Formula & Space group & Theory & Result \\
\hline
BaSnGe & P3m1 & r2SCAN & Pugh's ductility index (B/G) 1.59; longitudinal sound velocity v$_{L}$ 3.67 km s⁻¹; transverse sound velocity 2.15 km s⁻¹; average sound velocity 2.38 km s⁻¹; Debye temperature (Θ$_{D}$) 223 K; minimum phonon thermal conductivity 0.44 W/m·K \\
Rb2KRhF6 & I4/m & r2SCAN & m$_{h}$* (ab plane) 28 m_0; m$_{h}$* (∥ c) 36 m_0 \\
ErW(CN)$_{8}$·4H$_{2}$O & P4/nmm & r2SCAN+rVV10 & E(VB) − E(VB−1) in the spin channel of the valence-band maximum 0.00 eV \\
La$_{2}$ScAu$_{3}$Ga$_{4}$ & P$\bar{4}$m2 & r2SCAN & Im ε$_{inter}$ at ħω = 0.5 eV 62; Im ε$_{inter}$ at ħω = 0.75 eV 36; Im ε$_{inter}$ at ħω = 1 eV 30; Im ε$_{inter}$ at ħω = 1.25 eV 31; Im ε$_{inter}$ at ħω = 1.5 eV 27; Im ε$_{inter}$ at ħω = 2 eV 19 \\